Calculated properties

Q: What does DD-r²SCANH with spin-orbit coupling give for La3CuO2S3 (Pnma) (single point on the r2SCAN geometry)?
A: The theoretical lowest direct bandgap is 2.09 eV.

Q: What does CAM-B3LYP give for olivine LiFePO4 (DFT+U geometry obtained with the r2SCAN functional)?
A: The theoretical lowest direct bandgap is 7.69 eV.

Task: estimate the LAK result for FeSb2O4 (P42/mbc).
Answer: theoretical lowest direct bandgap 0.21 eV

Task: estimate the evGW0 result for NaSb (P21/c) (on the r2SCAN+rVV10 structure).
Answer: theoretical lowest direct bandgap 1.38 eV
As measured, it has a band gap of 0.8 eV (monoclinic, approximate).